Calculated properties

| compound | symmetry | system | theory | remark | result |
|---|---|---|---|---|---|
| hexagonal boron nitride | - | migration of the O interstitial, neutral charge state | HSE06 | this method missed its lab check | migration barrier in the (0 0 1) plane 0.87 eV |
| barium cuprate(001) | Cmcm | BaCuO₂ termination above BaCuO₂, pattern: 1 of 2 that end so, from the bulk band edges | r²SCAN | - | conduction band minimum below the vacuum level 2.6 eV |